DFT results

Formula	Case	Method	Remark	Area share of the (101) faces [%]
Wulff shape of polar orthorhombic (Pca21) HfO2	polar axis c, with water at a chemical potential of -1.5 eV from a free molecule's energy at 0 K, built from the faces (001), (010), (011), (100), (101), (110), (111)	r2SCAN+rVV10	not checked against measurements	8